We ran r²SCAN+rVV10 on BaAu2S2 [No. 141] and found that its net spin moment is 0.00 μ_B/atom.
When Li2NiTiO4 [No. 74] is calculated with r²SCAN+U, the net spin moment is 0.00 μ_B/atom.
We ran r2SCAN on Fr2CsTe2 [No. 166] and found that its net spin moment is 0.00 μ_B/atom.
When Sr4Cr2W2O11 [I4/mmm] is calculated with r2SCAN, the net spin moment is 0.00 μ_B/atom.
When CoBeP [No. 62] is calculated with r2SCAN, the net spin moment is 0.08 μ_B/atom.
When NbVNi2B2 [P21/m] is calculated with r2SCAN, the net spin moment is 0.00 μ_B/atom.
We ran r2SCAN on ScNi2H6 [P6/mmm] and found that its net spin moment is 0.00 μ_B/atom.
When CaBiO2Cl [No. 11] is calculated with r²SCAN+U, the net spin moment is 0.00 μ_B/atom.
We ran r2SCAN on Heusler Co2MnSb [No. 225] and found that its net spin moment is 1.50 μ_B/atom.
We ran PBEsol on V2SbTe [No. 25] and found that its net spin moment is 0.00 μ_B/atom.
When Be2PN3 [No. 9] is calculated with PBE, the net spin moment is 0.00 μ_B/atom.
When Ni7O8 [No. 225] is calculated with r²SCAN+U+rVV10, the net spin moment is 0.00 μ_B/atom.